First-principles data

compound  space group  case  method  remark  solute–vacancy binding enthalpy at 0 K (positive when the pair is bound) [eV]
cubic AlOs  Pm3̄m  vacancy-mediated Re diffusion, starting from Re on Os's site and a vacancy of Os, whose lowest pair has Re moved to Al's site  PBEsol on r²SCAN geometries  not checked against measurements; the host rearranges differently round the pair and the lone vacancy  -0.02
cubic RuSi  Pm3̄m  vacancy-mediated Ca diffusion, on Si's site, paired with a vacancy of Si  DFT-r2SCAN  not checked against measurements; may not be converged with the cell's size  -0.29
hexagonal MoC  P6̄m2  vacancy-mediated Ti diffusion, on Mo's site, paired with a vacancy of Mo  DFT-r2SCAN  not checked against measurements  0.32
hexagonal NbB₂  P6/mmm  vacancy-mediated Ca diffusion, on Nb's site, paired with a vacancy of Nb  PBEsol on r²SCAN geometries  not checked against measurements  0.02
cubic ZrN  Fm3̄m  vacancy-mediated Be diffusion, on N's site, paired with a vacancy of N  DFT-r2SCAN  not checked against measurements  0.19
tetragonal Al₃Ru₂  I4/mmm  vacancy-mediated Au diffusion, starting from Au on Al's site and a vacancy of Al, whose lowest pair has Au moved to Ru's site  RPBE on r²SCAN geometries  not checked against measurements; the host rearranges differently round the pair and the lone vacancy  0.39
tetragonal Al₃Nb  I4/mmm  vacancy-mediated Be diffusion, on Al's site, paired with a vacancy of Al  PBEsol on r²SCAN geometries  not checked against measurements  -0.09
hexagonal TaB₂  P6/mmm  vacancy-mediated Li diffusion, on Ta's site, paired with a vacancy of Ta  optB86b-vdW on r²SCAN geometries  not checked against measurements  -0.01
TaN  P-62m  Y migration by the vacancy mechanism, on Ta's site, paired with a vacancy of Ta  PBEsol on r²SCAN geometries  not checked against measurements; may not be converged with the cell's size  -0.32
cubic AlRu  Pm3̄m  vacancy-mediated Cd diffusion, on Ru's site, paired with a vacancy of Ru  RPBE on r²SCAN geometries  not checked against measurements  0.23
hexagonal Ti₃SiC₂  P6₃/mmc  vacancy-mediated Au diffusion, on Si's site, paired with a vacancy of Si  PBEsol on r²SCAN geometries  not checked against measurements  0.00
orthorhombic RhSi  Pnma  vacancy-mediated Zr diffusion, on Rh's site, paired with a vacancy of Rh, axes b < a < c  RPBE on r²SCAN geometries  not checked against measurements; may not be converged with the cell's size; the host rearranges differently round the pair and the lone vacancy  0.38
Ta2C  P-3m1  Hf migration by the vacancy mechanism, on Ta's site, paired with a vacancy of Ta  DFT-r2SCAN  not checked against measurements  0.15
ZrB2  P6/mmm  Os migration by the vacancy mechanism, on Zr's site, paired with a vacancy of Zr  optB86b-vdW on r²SCAN geometries  not checked against measurements; may not be converged with the cell's size  0.84
WSi2  I4/mmm  Os migration by the vacancy mechanism, on W's site, paired with a vacancy of W  RPBE on r²SCAN geometries  not checked against measurements; may not be converged with the cell's size  0.26
hexagonal VN  P6̄m2  vacancy-mediated Pd diffusion, on V's site, paired with a vacancy of V  RPBE on r²SCAN geometries  not checked against measurements; a structure wasn't relaxed in its final electronic state  0.76